Computed values

Calculations on Zn-doped antipolar orthorhombic Pbca Hf0.5Zr0.5O2 with 3.12% Zn on the cation sites and 1.56% charge-compensating O vacancies on the O sites (lattice-matched to the polar phase's (001) plane under +2% biaxial strain, own minimum-energy orientation, cation disorder from a single Zr16Hf15ZnO63 SQS) with LDA (remark: not checked against measurements) yield a shortest edge length of the pseudo-cubic unit cell of 4.889 Å, a bpc (apc ≤ bpc ≤ cpc) of 5.095 Å and a largest pseudocubic lattice parameter of 5.294 Å.
Calculations on antipolar orthorhombic (Pbca) ZrO2 with Ce on 12.5% of the cation sites (clamped to the polar phase's (001) plane at -2% biaxial strain, in its own lowest orientation, one quasi-random Zr28Ce4O64 cell) with r2SCAN+rVV10 (remark: not checked against measurements) yield a shortest edge length of the pseudo-cubic unit cell of 5.010 Å, a bpc (apc ≤ bpc ≤ cpc) of 5.200 Å and a largest pseudocubic lattice parameter of 5.308 Å.
Calculations on monoclinic (P21/c) Hf0.5Zr0.5O2 with Gd on 12.5% of the cation sites, Si on 6.25% of the cation sites and compensating vacancies on 3.12% of the O sites (stress-free, one quasi-random Hf13Zr13Gd4Si2O62 cell) with HSE06 (remark: not checked against measurements) yield a shortest edge length of the pseudo-cubic unit cell of 5.206 Å, a bpc (apc ≤ bpc ≤ cpc) of 5.246 Å and a largest pseudocubic lattice parameter of 5.332 Å.
With LDA, we obtain for Eu-doped tetragonal (P42/nmc) HfO2 with Eu on 18.8% of cation sites and compensating vacancies on 4.69% of O sites (zero stress, one Hf26Eu6O61 special quasirandom structure (SQS)) (remark: not checked against measurements; the tetragonal cell is distorted, and is tetragonal only on average; nearer to cubic than to tetragonal) a shortest edge length of the pseudo-cubic unit cell of 5.083 Å, a bpc (apc ≤ bpc ≤ cpc) of 5.088 Å and a largest pseudocubic lattice parameter of 5.104 Å.
Calculations on ZrO2:Na (6.25 cat%) in the monoclinic P21/c phase with compensating V_O on 4.69% of sites (zero stress, one Zr30Na2O61 special quasirandom structure (SQS)) with r2SCAN (remark: not checked against measurements) yield a shortest edge length of the pseudo-cubic unit cell of 5.166 Å, a bpc (apc ≤ bpc ≤ cpc) of 5.218 Å and a largest pseudocubic lattice parameter of 5.343 Å.
With PBEsol, we obtain for Be-doped antipolar orthorhombic Pbca HfO2 with 3.12% Be on the cation sites and 1.56% charge-compensating O vacancies on the O sites (lattice-matched to the polar phase's (001) plane under -2% biaxial strain, own minimum-energy orientation, cation disorder from a single Hf31BeO63 SQS) (remark: not checked against measurements) a shortest edge length of the pseudo-cubic unit cell of 4.932 Å, a bpc (apc ≤ bpc ≤ cpc) of 5.125 Å and a largest pseudocubic lattice parameter of 5.213 Å.
Calculations on antipolar orthorhombic (Pbca) HfO2 with Sr on 3.12% of the cation sites and Ta on 6.25% of the cation sites (stress-free, one quasi-random Hf29Ta2SrO64 cell) with PBEsol (remark: not checked against measurements) yield a shortest edge length of the pseudo-cubic unit cell of 5.000 Å, a bpc (apc ≤ bpc ≤ cpc) of 5.057 Å and a largest pseudocubic lattice parameter of 5.224 Å.
Calculations on tetragonal (P42/nmc) ZrO2 with Ba on 6.25% of the cation sites and Nb on 12.5% of the cation sites (stress-free, one quasi-random Zr26Nb4Ba2O64 cell) with r2SCAN (remark: not checked against measurements; the tetragonal cell is distorted, and is tetragonal only on average) yield a shortest edge length of the pseudo-cubic unit cell of 5.144 Å, a bpc (apc ≤ bpc ≤ cpc) of 5.162 Å and a largest pseudocubic lattice parameter of 5.371 Å.